We ran r2SCAN+D3(BJ)-ATM on a monoclinic In5AsSb4(010) slab (Cm, no. 8) (film thickness 6.8 Å) and found that its ionization energy is 4.87 eV. When SrPd2In (P63/mmc) is calculated with DFT (r2SCAN), the atomic volume is 23.7 Å³/atom. When a sheet of 1T-TiTe2 (P-3m1) (2 layers) is calculated with DFT (LDA), the density of states within about 0.2 eV of the Fermi energy is 0.489 states/eV per atom. When neutral interstitial O (O(i)) in hexagonal barium platinum telluride BaPtTe (P63/mmc, no. 194) (24-atom supercell) is calculated with DFT-PBEsol (remark: doubtful), the net spin magnetic moment per cell is 0.329 Bohr magnetons and the highest spin moment of any atom is 0.044 Bohr magnetons. We ran HSE12+SOC on a (010)-oriented slab of osmium telluride OsTe2 (thickness of about 13 Å, with substitution of the outermost Te by S) (remark: doubtful: this k-mesh is coarse for a metal) and found that its WF is 4.80 eV. We ran HSE06+D3 on a 2D sheet of monoclinic aluminum bismuth selenide AlBiSe (P21/m, no. 11) (thickness 1 layer) and found that its cleaving energy is 0.18 J m-2. We ran DFT (r2SCAN) on an orthorhombic Ru-Ir-Co compound Ru5Ir6Co(001) slab (Immm, no. 71) (film thickness 5.7 Å) (remark: doubtful) and found that its mean nearest-neighbor separation is 2.623 angstrom, its slab thickness between the outermost nuclei is 3.715 angstrom and its shortest interatomic distance d_min is 2.607 angstrom. When a cubic rubidium palladium fluoride Rb2PdF6(111) slab (Fm-3m, no. 225) (film thickness 9.9 Å) is calculated with rev-vdW-DF2, the ionization energy is 6.96 eV.